MgZn4S3Se2 in R3m, #160 by HSE06 -> theoretical lowest direct bandgap 2.679 eV